Computed values

1. aqueous redox couple [VF5(OH)]⁻/[VF5(H2O)]⁻, written as [VF5(OH)]⁻ + H⁺ + e⁻ ⇌ [VF5(H2O)]⁻: ωB97M-V/C-PCM//B3LYP-D4 with no outer waters (remark: the same calculation in ωB97M-V/SMD missed its lab check) standard redox potential (vs. SHE) 2.08 V
2. aqueous half-reaction [VOF(OH)2] + 2 H2O + H⁺ + e⁻ ⇌ [VOF(OH)(H2O)3]: LC-ωPBE-D3(BJ)/SMD//B3LYP-D4 with no outer waters (remark: the same calculation in ωB97M-V/SMD missed its lab check; the method's mean absolute error on like measurements is 0.44 V) standard redox potential (vs. SHE) 0.57 V
3. electrode reaction [TeOF(OH)4]⁻ + 2 H⁺ + 2 e⁻ = [TeOF(OH)2]⁻ + 2 H2O in water: PBE0-D3(BJ)/SMD//B3LYP-D4 with 12 explicit outer waters (remark: the method's mean absolute error on like measurements is 0.19 V; a species may have a lower form) standard redox potential (vs. SHE) 1.04 V
4. 2-electron reduction of aqueous [GeF(OH)5]²⁻, with uptake of 2 H⁺, to [GeOF(OH)]²⁻ and 3 H2O: LC-ωPBE-D3(BJ)/SMD//B3LYP-D4 with no outer waters (remark: the same calculation in ωB97M-V/SMD missed its lab check; the method's mean absolute error on like measurements is 0.44 V) standard redox potential (vs. SHE) -0.46 V
5. the aqueous half-reaction [Ni(NH3)(H2O)5]³⁺ + e⁻ ⇌ [Ni(NH3)(H2O)5]²⁺: PBE0-D3(BJ)/SMD//B3LYP-D4 with 12 explicit outer waters (remark: the method's mean absolute error on like measurements is 0.19 V) standard redox potential (vs. SHE) 2.56 V
6. the aqueous half-reaction [TiOCl2(OH)2(H2O)]²⁻ + H⁺ + e⁻ ⇌ [TiCl2(OH)3(H2O)]²⁻: ωB97M-V/SMD//B3LYP-D4 with 12 explicit outer waters (remark: the method's mean absolute error on like measurements is 0.19 V; a species often fell apart among outer waters) standard redox potential (vs. SHE) -0.15 V
7. monoanion/dianion couple of [TiCl(OH)4(H2O)] in water: ωB97M-V/SMD//B3LYP-D4 with 12 explicit outer waters (remark: the method's mean absolute error on like measurements is 0.19 V) standard redox potential (vs. SHE) -0.66 V
8. the aqueous half-reaction [As(C2O4)(OH)4]⁻ + 2 e⁻ ⇌ [AsO2(C2O4)]³⁻ + 2 H2O, ligand, in any protonation state: oxalate: r2SCAN-D4/SMD//B3LYP-D4 with 12 explicit outer waters (remark: the method's mean absolute error on like measurements is 0.30 V) standard redox potential (vs. SHE) -0.19 V
9. the aqueous half-reaction [TiOCl2(OH)(H2O)2]⁻ + e⁻ ⇌ [TiCl2(OH)3(H2O)]²⁻: PBE0-D3(BJ)/SMD//B3LYP-D4 with 12 explicit outer waters (remark: the method's mean absolute error on like measurements is 0.19 V) standard redox potential (vs. SHE) -0.62 V
10. [WOF(OH)3]⁻ + H2O + H⁺ + e⁻ ⇌ [WF(OH)4(H2O)]⁻ couple in water: r2SCAN-D4/SMD//B3LYP-D4 with no outer waters (remark: the same calculation in ωB97M-V/SMD missed its lab check; the method's mean absolute error on like measurements is 0.26 V) standard redox potential (vs. SHE) -1.48 V
11. aqueous half-reaction [WO2F3(OH)]²⁻ + e⁻ → [WO2F3(OH)]³⁻: r2SCAN-D4/SMD//B3LYP-D4 with 12 explicit outer waters (remark: the method's mean absolute error on like measurements is 0.30 V) standard redox potential (vs. SHE) -1.51 V
12. the aqueous half-reaction [WF4(OH)(H2O)] + e⁻ ⇌ [WF4(OH)(H2O)]⁻: r2SCAN-D4/SMD//B3LYP-D4 with no outer waters and a literature proton hydration energy (remark: the same calculation in ωB97M-V/SMD missed its lab check; the method's mean absolute error on like measurements is 0.26 V) standard redox potential (vs. SHE) -0.67 V
13. the aqueous half-reaction [WOF(OH)3]⁻ + H2O + e⁻ ⇌ [WF(OH)5]²⁻: ωB97M-V/C-PCM//B3LYP-D4 with no outer waters and a literature proton hydration energy (remark: the same calculation in ωB97M-V/SMD missed its lab check) standard redox potential (vs. SHE) -1.95 V